Computed values

- GaN(10-10) clean surface, reaction Al(CH3)3(g) → Al(CH3)2* + CH3* (dissociative adsorption; Al(CH3)2 goes to the N atom and CH3 to the Ga atom) at two top atoms that surface each other across a trough (bare Ga and bare N), 1.32 nm² surface cell: transition-state theory on r²SCAN+rVV10 (remark: this method missed its lab check on barriers) log10 k_ads→TS (k in s⁻¹) at 700 °C 11.6, log10 k_ads→TS (k in s⁻¹) at 900 °C 11.7, log10 k_ads→TS (k in s⁻¹) at 1100 °C 11.7
- thermal ALD of Ni2Si on Ni-terminated δ-Ni2Si(100) (axes b < a < c) from Ni(CH2CHCH2)Cp, then Si3H8, doses: 10 Pa for 2 s then 100 Pa for 10 s, with 5 s purges: a mean-field microkinetic model on r²SCAN+rVV10//rev-vdW-DF2 (worse than guessing on published processes) (remark: this model missed its lab check; growth from the precursor alone may be false; the precursor already loosens a ligand as it lands; the model has no sink for the precursor's carbon, so any that stays limits growth; saturation is unsure, as dense layers rebuild the surface; no growth of Ni2Si, with solid SiC favoured; that may be false, as this functional puts deposition too far uphill; a gap in growth may be false, as a full layer can jam in the model) net Ni loading per cycle at T = 100 °C 0.0067 atoms/nm², net Si loading per cycle at T = 100 °C 0.013 atoms/nm²
- the gas-phase reaction Si(CH2SiMe3)F3 → SiF3 + CH2SiMe3: a collision-limit estimate on r²SCAN-D4//PBE0-D3(BJ) (remark: not checked against measurements) upper limit of log10 k∞ (k∞ in s⁻¹) at 200 °C -24.3, upper limit of log10 k∞ (k∞ in s⁻¹) at 300 °C -16.6, upper limit of log10 k∞ (k∞ in s⁻¹) at 400 °C -11.1
- amorphous Al₂O₃ with 7.2 OH per 100 Å² of surface, reaction [C5H7O2]* + Hf(NMe2)4 → NMe2* + [C5H7O2]Hf(NMe2)3* (Hf(NMe2)4 = tetrakis(dimethylamido)hafnium) at a full inhibitor layer of acetylacetone (enol) (bound by Hacac + OH* → C5H7O2* + H2O; 3.6 per nm²), 1.11 nm² supercell: optB88-vdW//r²SCAN+rVV10 (remark: not checked against measurements; one patch of a glass that a learned potential made; the slab has a lower form) reaction energy from the separated reactants to the adsorbed products -0.31 eV
- Si vacancy near the interface of pseudomorphic Si₀.₇₅Ge₀.₂₅ on Si(001), distance from interface 1 into Si₀.₇₅Ge₀.₂₅ = 4.8 Å, 4 bonds to Si: HISS (remark: one site in one model; shallow levels aren't counted; the defect moves or rebonds away from this site; a nearby site is lower; a lower state of another sort isn't counted; includes a wider rearrangement of the stack) q(E_F = E_VBM), Si₀.₇₅Ge₀.₂₅ 1 e, favored charge state under n-type-limit conditions, E_F = E_C of Si₀.₇₅Ge₀.₂₅ -2 e
- anatase TiO₂:Si (1 Si_Ti per 8 f.u.), P-42m structure at its equilibrium lattice parameters: r²SCAN+rVV10 (remark: not checked against measurements) Si-site ECoN 6, maximum displacement of silicon atoms from their ideal sites 0.00 Å, maximum displacement of oxygen atoms from their ideal sites 0.19 Å
- beta-Si₃N₄, Hg dopant on a Si site (HgSi), total spin moment of 1 μB in the -1 charge state and 0 μB in the -2 charge state: DFT-HSE06 mass-weighted displacement ΔQ between charge states -1 and -2 0.94 amu^½ Å, maximum displacement of any atom between the q = -1 and q = -2 geometries 0.08 Å
- baddeleyite-type HfO₂, O vacancy (VO), most stable configuration of each charge state: DFT-r2SCAN (remark: not checked against measurements) lowest principal value of the elastic dipole tensor for q = +2, E_F = E_VBM (positive = expansive) -5.3 eV, second-largest principal value of the elastic dipole tensor P_ij at q = +2 with the Fermi level at the valence band edge (positive sign for expansion) 2.1 eV, P_1 in the +2 charge state for E_F = E_v (elastic dipole principal values ordered P_1 ≥ P_2 ≥ P_3, positive for dilatation of the crystal) 5.1 eV
- Ge•(Si₂Ge) dangling bond near the relaxed Si₀.₅Ge₀.₅(001)/SiO₂ boundary, 1.4 Å into the Si0.5Ge0.5 from interface 1, Fermi level at the VBM of Si0.5Ge0.5, against H2 molecules: DFT-HSE06 (remark: one site in one model; not checked against measurements) formation energy relative to the H-passivated site (q = +1) 0.75 eV, formation energy relative to the H-passivated site (q = 0) 0.78 eV, formation energy relative to the H-passivated site (q = -1) 1.39 eV
- gas-phase dissociative ionization e⁻ + SiMe2(OSiMe3)2 → (CH3)3SiOSi(CH3)2OSi(CH2)(CH3)2 + H⁺ + 2 e⁻, parent molecule: octamethyltrisiloxane: B2GP-PLYP-D3(BJ)//ωB97X-D3(BJ) (remark: not checked against measurements) 0 K thermochemical threshold energy 17.79 eV
- H at the Σ7 (321)[-111] symmetric tilt grain boundary in fcc Cu, interstitial, 4.18 solute atoms per nm²: r²SCAN + Landauer transport (remark: this method missed its lab check on pure metals' clean boundaries; may not be converged) segregation-induced change in GB specific resistance 0.105 fΩ m², area-specific resistance 0.262 fΩ m², mean electron reflectance 23.1 %, Landauer–Büttiker conductance per unit area 0.8813 ×10¹⁵ S/m²
- adlayer of dmap on Ni/Si-terminated NiSi(111), 1.16 nm² cell, dmap: 1-dimethylamino-2-propoxide: r²SCAN+rVV10//rev-vdW-DF2 (remark: not checked against measurements) average formation energy ΔE_form per adsorbed species at 0.9 adsorbates/nm², with gaseous CH₄, H₂O, NH₃ and H₂ as references 2.70 eV, average formation energy ΔE_form per adsorbed species at 1.7 adsorbates/nm², with gaseous CH₄, H₂O, NH₃ and H₂ as references 2.87 eV, average formation energy ΔE_form per adsorbed species at 2.6 adsorbates/nm², with gaseous CH₄, H₂O, NH₃ and H₂ as references 3.04 eV, average formation energy ΔE_form per adsorbed species at 3.5 adsorbates/nm², with gaseous CH₄, H₂O, NH₃ and H₂ as references 3.40 eV, average formation energy ΔE_form per adsorbed species at 4.3 adsorbates/nm², with gaseous CH₄, H₂O, NH₃ and H₂ as references 3.82 eV
- hydroxylated wurtzite ZnO(0001), with 5.6 bridging OH per nm², after replacing 0.9 OH per nm² by Br, 1.08 nm² cell: r²SCAN+rVV10 (remark: a rebuilt layer, which a real surface needn't reach; the polar slab has an unscreened field) q_Br from Bader charge analysis, averaged over added Br with 2 Zn in the first coordination shell -0.66 e, average Br-Zn distance for added Br with 2 bonded Zn neighbors 2.635 Å
- OH-terminated α-cristobalite SiO₂(101) with 4.9 single Si-OH groups per nm², band of the O-H stretch of OH bonded to Si (2 modes per cell) at the reacting site before the step O-H* + Hf(NEtMe)4 → O-Hf(NEtMe)3* + HNEtMe, cell area 1.6 nm²: r²SCAN+rVV10 (remark: such values missed their lab check in r2SCAN+rVV10) intensity-weighted band center in the harmonic approximation 3773 cm^-1, anharmonic wavenumber estimated from a Morse potential 3582 cm^-1, harmonic wavenumber after deuteration (H → D) 2747 cm^-1
- elementary step *RuCl₂(CO)₃ + *SiH₃ → *RuCl(CO)₃ + *SiH₃Cl on the Ru–Si-terminated RuSi(110) surface (CsCl structure): r²SCAN+rVV10//rev-vdW-DF2 (remark: the same calculation in rev-vdW-DF2 missed its lab check; a lower path, on which other bonds change too, may exist; a much lower path may exist) activation energy relative to the separately adsorbed reactants 1.57 eV
- adsorbed HfCl₄ on unpassivated Ge(100) with a p(2×2) buckled-dimer reconstruction, molecular adsorbate, areal density 0.78 nm⁻²: r²SCAN+rVV10 surface deformation energy 0.27 eV, adsorbate strain energy (distortion/interaction analysis) 1.39 eV, interaction energy between the distorted adsorbate and distorted surface -2.82 eV, non-local dispersion part of the adsorption energy -0.47 eV, change in zero-point energy upon adsorption 0.01 eV, highest harmonic ν̃ of the adsorbate 384 cm^-1
- Mo(NH)(CO)₂ adsorbed on the Mo/N-terminated (001) surface of β-Mo₂N: optB88-vdW//rev-vdW-DF2 (remark: the same calculation in rev-vdW-DF2 missed its lab check) formation energy relative to Mo(s), CH₄(g), H₂O(g), NH₃(g) and H₂(g) 1.85 eV
- gas-phase reaction S(NEtMe)2 → S(NHMe)(NEtMe) + C2H4: CCSD(T)//PBE0-D3(BJ) (remark: not checked against measurements) enthalpy of reaction at 298 K 80.6 kJ/mol
- low-density a-InGaZnO₄ model with ρ = 5.53 g·cm⁻³, Ga atom (bonded to 4 O at 1.81 to 1.90 Å), quenched, defect-free, sample ID 8: DFT-r2SCAN (remark: such values missed their lab check; a learned potential made the glass) ⁷¹Ga quadrupolar coupling constant C_Q 18.7 MHz, EFG asymmetry parameter η 0.47
- the aqueous cleavage of the Ge-Ge bond of GeH3-GeH3 (a cluster model of germanium) by OH⁻, 3 further explicit waters, etchant at 1 mol/L, direct path with no adduct: DLPNO-CCSD(T)/CBS//B3LYP-D4 plus ωB97M-V/SMD solvation (remark: this method missed its lab check) G_rel of the reactant complex (RC) at 25 °C, with the infinitely separated reactants set to zero 33.6 kJ/mol, ΔG‡ relative to separated reactants at 25 °C (TS1: Ge–O forming, Ge–Ge breaking, H transfer) 98.5 kJ/mol, free energy at 25 °C of the bond-cleaved intermediate with a new group on the centre, relative to the isolated reactants 78.9 kJ/mol, G_rel of the 2nd TS (H transfer, 25 °C, reference: reactants at infinite separation) 105.2 kJ/mol, free energy of the product complex with respect to the isolated reactants at 25 °C 35.0 kJ/mol
- the reaction Sc(Me-amd)* + H* → Sc* + HMe-amd* on Al/Sc-terminated Al3Sc(111), HMe-amd: N,N'-dimethylacetamidine, Me-amd: N,N'-dimethylacetamidinate: RPBE//rev-vdW-DF2 (remark: the saddle is only one stage's, and another may be higher; the barrier may be too low, as DFT didn't follow the whole path; DFT didn't follow the whole path) activation energy relative to the separately adsorbed reactants 2.51 eV
- dissociative attachment of a free electron to SiF₂(NH₂)₂ (gas phase, products SiF(NH₂)₂⁻ and F): ωB97M-V//ωB97X-D3(BJ) (remark: not checked against measurements) 0 K thermochemical threshold energy 5.87 eV
- orthorhombic Al₃Ni [Pnma, orthorhombic], Al vacancy (VAl): DFT-r2SCAN (remark: not checked against measurements) migration volume ΔV_m (∥ a) -0.4 Å^3, attempt frequency for hops along the a axis (Vineyard theory) 12 THz, modulus of the transition state's imaginary vibrational frequency for the jump along the a axis 3.1 THz
- CH₃CN(ads) on Mo(110): r²SCAN+rVV10//rev-vdW-DF2 (remark: the same calculation in rev-vdW-DF2 missed its lab check on binding energies) ΔG_ads (harmonic approximation, 200 °C, 10 Pa) -2.21 eV, ΔG_ads (harmonic approximation, 300 °C, 10 Pa) -1.95 eV, ΔG_ads (harmonic approximation, 400 °C, 10 Pa) -1.69 eV